{"compound": "YGd3O6", "space_group": "Ia-3", "method": "r2SCAN, Reuss's bound at 300 K", "BR (300 K, r2SCAN) [GPa]": 138.4}
{"compound": "ScTi4Se8", "space_group": "C2", "method": "r2SCAN, Reuss's bound at 300 K", "BR (300 K, r2SCAN) [GPa]": 49.2}
{"compound": "PtZn3", "space_group": "I4/mmm", "method": "r2SCAN, Reuss's bound at 300 K", "BR (300 K, r2SCAN) [GPa]": 141.0}
{"compound": "NiCoLaAs2", "space_group": "P4/nmm", "method": "r2SCAN, Reuss's bound at 300 K", "BR (300 K, r2SCAN) [GPa]": 122.7}
{"compound": "Ru2MgP", "space_group": "Cmcm", "method": "r2SCAN, Reuss's bound at 300 K", "BR (300 K, r2SCAN) [GPa]": 145.9}
{"compound": "Hf3LaN4", "space_group": "P63/mmc", "method": "r2SCAN, Reuss's bound at 300 K", "BR (300 K, r2SCAN) [GPa]": 207.2}
{"compound": "Cd2MnTe3", "space_group": "P3m1", "method": "r2SCAN, Reuss's bound at 300 K", "BR (300 K, r2SCAN) [GPa]": 39.5}
{"compound": "Cu2ThSi2", "space_group": "I4/mmm", "method": "r2SCAN, Reuss's bound at 300 K", "BR (300 K, r2SCAN) [GPa]": 131.2}
{"compound": "Th2N2Te", "space_group": "I4/mmm", "method": "r2SCAN, Reuss's bound at 300 K", "BR (300 K, r2SCAN) [GPa]": 78.0}
{"compound": "antiperovskite Sc3AlC", "space_group": "Pm-3m", "method": "r2SCAN, Reuss's bound at 300 K", "BR (300 K, r2SCAN) [GPa]": 102.5}
{"compound": "hexagonal FeInO3", "space_group": "P63/mmc", "method": "r2SCAN, Reuss's bound at 300 K", "BR (300 K, r2SCAN) [GPa]": 180.0}
{"compound": "AuBe5-type Ni5Hf", "method": "r2SCAN, Reuss's bound at 300 K", "BR (300 K, r2SCAN) [GPa]": 194.7}
{"compound": "In7Te10", "space_group": "R32", "method": "r2SCAN+rVV10, Reuss's bound at 300 K", "BR (300 K, r2SCAN) [GPa]": 18.7}
{"compound": "Ni3HfGe2", "space_group": "C2/m", "method": "r2SCAN, Reuss's bound at 300 K", "BR (300 K, r2SCAN) [GPa]": 168.6}
{"compound": "G-phase Co16Zr6Ge7", "method": "r2SCAN, Reuss's bound at 300 K", "BR (300 K, r2SCAN) [GPa]": 164.4}
{"compound": "cubic spinel zinc gallate", "method": "r2SCAN, Reuss's bound at 300 K", "BR (300 K, r2SCAN) [GPa]": 189.9, "lab value": "bulk modulus 233 GPa (spinel)"}